VNi12Ga3 (P4/mmm) | DFT-r2SCAN | enthalpy of formation: -0.3 eV/atom
PtS2O6F2 (P-3) | DFT-HSE06 | calculated VBM–CBM gap: 3.4 eV
Rb2TlCl3 (Immm, #71) | r²SCAN+rVV10 | effective hole mass parallel to b: 0.42 mₑ | hole mass along the a-axis: 16 mₑ
Fr2VCl5F (I4mm, #107) | DFT-HSE06 | calculated smallest direct band-gap energy E_g,dir: 2.80 eV | calculated E_gap with SO coupling: 2.78 eV
ScHf2NiCu2Al3 (Amm2, #38) | DFT-r2SCAN | imaginary dielectric function ε_2 (interband only) at 3 eV: 13 | imaginary dielectric function ε_2 (interband only) at 5 eV: 8.8
Ir2AgSn4 (R-3m, #166) | DFT-r2SCAN | plasma frequency: 5.37 eV | rms band velocity at the Fermi level: 7.66 ×10⁵ m/s | electrical resistivity times electron MFP: 13.6 ×10⁻¹⁶ Ω m² | ħω_p,min: 2.91 eV | maximum plasma frequency: 6.25 eV | figure of merit ρλ along the optimal transport axis: 10.2 ×10⁻¹⁶ Ω m²
Sc5MgAl6 (Immm, #71) | DFT-r2SCAN | G-modulus: 41.3 GPa | tensile modulus: 105 GPa | Poisson's ratio (μ): 0.27 | crystallographic density D_x: 2.99 g/cm^3 | K: 77.6 GPa | Ranganathan–Ostoja-Starzewski anisotropy index: 8.9
Sr3GeO5 (P-43m, #215) | DFT-r2SCAN | V_zz at the Sr nucleus: -5.63 ×10²¹ V/m² | Sr quadrupolar asymmetry parameter η_Q: 0.00 | unsigned quadrupole coupling constant (QCC) of Sr: 41.5 MHz | Sr NQR frequency ν_NQR (highest line): 6.92 MHz | V_zz at the Ge nucleus: 0.00 ×10²¹ V/m²
TlBr2 (Pnna) | r²SCAN+rVV10 | enthalpy of formation: -0.7 eV/atom
K2Mo4O13 (P-1) | DFT-r2SCAN | energy above hull (E_hull): 15 meV atom⁻¹ | cohesive energy: 5.39 eV/atom | crystallographic density D_x: 3.91 g/cm^3
AgBi2Se3F (P21/m, #11) | DFT-r2SCAN | mean atomic volume: 25 Å³/atom
Er2Ti3Si4 (P41212, #92) | DFT-r2SCAN | imaginary dielectric function ε_2 (interband only) at 3 eV: 13 | imaginary dielectric function ε_2 (interband only) at 5 eV: 11